Calculated properties

FeCoNi3 (space group R3m) (at 16 GPa) was studied in BEEF-vdW, where its net spin moment equals 1.19 μB/atom.

trigonal La2CI2 (space group P-3m1, #164) was studied in HSE06+D3(BJ), where its volume per atom equals 29.8 Å3/atom.

tetragonal Ga4Ta2Sc (space group I4/mmm, #139) ((001) plane strained biaxially by -1.5%) was studied in HSE06, where its volume per atom equals 16.8 Å3/atom.

C8H4N2S2 (space group P21/c) (at 6 GPa) was studied in HSE06+D3, where its calculated direct gap E_g,dir equals 3.528 eV and its reciprocal of the direction-averaged inverse hole effective mass equals 1.597 m_0.

Within WC, Ni6RhCo (space group P4/mmm) is found to have an electronic DOS in a window of about ±0.2 eV centered on the Fermi energy of 1.460 states/eV per atom, a spin polarization near E_F of -69.38 % and a largest local spin magnetic moment μ_spin of 1.862 μ_B.

Within GGA-PBEsol, tetragonal WNb (space group P4/nmm, #129) is found to have an electronic DOS in a window of about ±0.4 eV centered on the Fermi energy of 0.649 states/eV per atom.

tetragonal Cs2TeO2F4 (space group I4/mmm, #139) was studied in LDA (remark: doubtful: it includes the strain energy of another functional's geometry), where its formation energy from the elements equals -2.32 eV/atom.

orthorhombic Al5AuMoTa (space group Pmm2, #25) was studied in GGA-PBEsol, where its electronic DOS in a window of about ±0.2 eV centered on the Fermi energy equals 0.307 states/eV per atom, its isotropic shear modulus μ (Hill approximation) equals 92.48 GPa, its Hill-averaged Young's modulus equals 230.7 GPa, its Poisson's ratio (Hill) equals 0.247, its polycrystalline P-wave velocity equals 5.795 km/s and its speed of sound (shear waves, polycrystal) equals 3.359 km/s.

trigonal Pb2Sn3Si3 (space group P3m1, #156) was studied in MACE-MPA-0 (machine-learned potential), where its isotropic shear modulus μ (Hill approximation) equals 17.37 GPa, its Hill-averaged Young's modulus equals 46.48 GPa, its second-order elastic constant C11 equals 72.59 GPa, its second-order elastic constant C12 equals 38.72 GPa, its second-order elastic constant C13 equals 32.50 GPa and its second-order elastic constant C33 equals 78.42 GPa.

Within r²SCAN, PbAl2SnO6 (space group P4/mmm) (on the lattice of BaAl2SnO6) is found to have a calculated E_gap of 0.00 eV.

CrMnF6 (space group R-3) was studied in r²SCAN, where its net spin moment equals 0.12 μB/atom.

Within LDA+SOC, tetragonal PbSiP2 (space group I-42d, #122) is found to have an electronic DOS in a window of about ±0.2 eV centered on the Fermi energy of 0.042 states/eV per atom.